DFT results

a (1 1 0)-oriented zincblende gallium phosphide surface (slab thickness = 15.4 Å) was studied in PBE+D3(BJ), where its E_vac − E_CBM equals 4.13 eV. In experiments on it, the electron affinity is 3.45 eV (single crystal, (110) face, cleaved surface, approximate preliminary value, photoemission). a (1 1 0)-oriented chalcopyrite zinc germanium phosphide surface (space group No. 122) (slab thickness = 7.7 Å) was studied in PBE0@PBE, where its E_vac − E_CBM equals 4.13 eV. As measured, ZnGeP2 (I-42d) has an electron affinity of 3.5 eV.